DFT results

According to GGA-PBE, LiH3F4 in R32 has a ΔHf of -1.93 eV per atom. At the GGA-PBE level, HfVSi in I4/mmm shows a density of 8.88 g/cc, a ΔE vs. competing phases of 18 meV atom⁻¹, an atomization energy per atom of 6.16 eV per atom and a total DOS at the Fermi energy of 0.50 per eV per atom. According to r²SCAN, CaMn4Fe3O12 in Im-3 has a largest atomic magnetic moment of 3.58 μ_B, a magnetic polarization J of 0.00 T, a magnitude of the spin polarisation P at the Fermi energy of 100 % and an energy of the lowest non-ferromagnetic order relative to the ferromagnetic state of -94 meV per magnetic atom. At the HSE level, K2CuTaSe4 in Fddd shows a ΔHf of -1.07 eV per atom. At the r2SCAN+U level, Sr2NiSbO6 in I4/m shows a cell volume per atom of 12.2 Å3/atom. According to r²SCAN, Li4Si3O8 in P-4 has a density of 2.61 g/cc, a ΔE vs. competing phases of 57 meV atom⁻¹ and an atomization energy per atom of 5.61 eV per atom. According to HSE, Al3O3N in R-3m has a calculated direct gap Eg^dir of 5.86 eV. According to r2SCAN+rVV10, PdAs in P63/mmc has a cell volume per atom of 17.2 Å3/atom. According to HSE, Na2S in P63/mmc has a calculated band gap of 2.74 eV. According to r2SCAN+rVV10, MnSeS in F-43m has a ΔHf of -0.74 eV per atom. According to r2SCAN+rVV10, LiMg2InTe4 in Pc has a ΔHf of -0.88 eV per atom. According to r2SCAN+rVV10, TlSn2SbO8 in Imm2 has a density of 7.67 g/cc and an atomization energy per atom of 4.50 eV per atom. According to GGA-PBE, CsNbCl3 in P63/mmc has a magnetic moment per atom of 0.00 μB per atom. According to r2SCANh, antifluorite Rb2Se in Fm-3m has a calculated band gap of 2.72 eV. According to r2SCAN+rVV10, Ca2ZnBi2 in Pmc21 has a ΔHf of -0.77 eV per atom. According to DD-r2SCANH with spin-orbit coupling, RbICl2 in R-3m has a lowest direct band-to-band transition energy minus band gap in DD-r2SCANH of 0.36 eV.